Computed values

[r²SCAN+D4] Pt2Bi3Br2 (space group R-3m): V/N = 27.2 Å3/atom
[r²SCAN+rVV10] Cs2(S7O22)(SO3) (space group P1): G = 6 GPa, Young's modulus of elasticity = 16 GPa
[r²SCAN+rVV10] Tl(OH)F2 (space group C2): density = 7.02 g/cc, atomisation energy per atom = 3.35 eV atom⁻¹
[r²SCAN+rVV10] Ra3SnSi3Se (space group Cc), (010) surface: ionization energy = 3.25 eV
[PBE0] brannerite-type CeTi2O6: net magnetization = 0.00 μB per atom
[DFT (r2SCAN)] Fe2TaAl (space group I4/mmm): density = 10.51 g/cc, energy above the convex hull of competing phases = 18 meV atom⁻¹, atomisation energy per atom = 5.49 eV atom⁻¹
[HSE06 with spin-orbit coupling] ZnInGa2As3Te (space group Pc): E_g (HSE06+SOC) = 1.02 eV, VBM spin splitting (HSE06) = 0.000 meV, coefficient of the k-linear term in the valence-band-edge spin splitting calculated with HSE06 = 0.27 eV Å, HSE06 Rashba fraction of the VBM spin texture = 55 %, single-axis spin fraction at the valence band edge in HSE06 = 100 %, HSE06-calculated overall uniaxial share of spin polarisation at the valence band edge = 95 %
[DFT (r2SCAN)] Hg3Ga2S6 (space group P21), no spin: formation energy = -0.49 eV atom⁻¹
[r²SCAN+rVV10] (101)-oriented CuZn2InTe2Se2 surface (space group C2): surface formation energy = 0.50 J/m²
[DFT (r2SCAN)] KMnZnAs2 (space group I-4m2): formation energy = -0.55 eV atom⁻¹
[DFT (r2SCAN)] NaSr5Ir4O18 (space group P1): net magnetization = 0.00 μB per atom
[RPBE] MAB phase Mo2AlB2 (space group Cmmm), (010) surface: N adsorption energy (RPBE) = -0.60 eV
[DFT (r2SCAN)] FeMoN2 (space group P63mc): formation energy = -0.40 eV atom⁻¹
[DFT (r2SCAN)] Co18Ni14IrCu8Au2 (space group R-3m) (remark: the magnetic order is undecided): net magnetization = 0.99 μB per atom
[DFT (r2SCAN)] Mg3Pt5B (space group P-62m): density = 13.40 g/cc, atomisation energy per atom = 5.13 eV atom⁻¹, N(E_F) = 0.253 per eV per atom
[DFT (r2SCAN)] VNiSi (space group Pnma): density = 6.25 g/cc, energy above the convex hull of competing phases = -51 meV atom⁻¹, atomisation energy per atom = 5.28 eV atom⁻¹, N(E_F) = 0.24 per eV per atom
[DFT (r2SCAN)] BaCoN (space group Pnma): G = 23 GPa, Young's modulus of elasticity = 61 GPa
[the study of doping limits (r²SCAN, against HSE06's band edges)] KCuHfSe3 (space group Pnma): depth of the n-type pinning level below the bottom of the conduction band = 0.01 eV, p-type Fermi level limit above E_v = -1.04 eV
[DFT (r2SCAN)] NaCaLa4Pt6As6 (space group P-3m1): density = 9.29 g/cc, energy above the convex hull of competing phases = 26 meV atom⁻¹, atomisation energy per atom = 5.15 eV atom⁻¹, N(E_F) = 0.26 per eV per atom
[DFT (r2SCAN)] HfNb8WC8H2 (space group Cm): G = 174 GPa, Young's modulus of elasticity = 428 GPa
[DFT (r2SCAN)] (210)-oriented AgMg8Cd7Te16 surface (space group P1): surface formation energy = 0.29 J/m²
[DFT (r2SCAN)] Hf4Ge3 (space group I-43d): density = 11.62 g/cc, energy above the convex hull of competing phases = 76 meV atom⁻¹, atomisation energy per atom = 5.98 eV atom⁻¹, N(E_F) = 0.54 per eV per atom
[r²SCAN+rVV10] B4AsP3 (space group I-42m): net magnetization = 0.00 μB per atom
[DFT (r2SCAN)] AcCoC2 (space group Amm2): formation energy = -0.17 eV atom⁻¹